NaTl2NbSe4 (space group I-4, #82) / r²SCAN+rVV10 / electron eff. mass (ab plane): 2.5 m_0 / electron effective mass along the c axis: 1.5 m_0
Li2PbPdCl8 (space group P-1, #2) / r²SCAN+rVV10 / energy separation between the two highest valence bands: 0.21 eV
YScPt2 (space group Amm2, #38) / r²SCAN / real part of the dielectric constant at a wavelength of 633 nm: 5.6 / imaginary part of the relative permittivity at 633 nm: 17
BaMnRuO6 (space group P312, #149) / HSE / calculated energy gap: 1.33 eV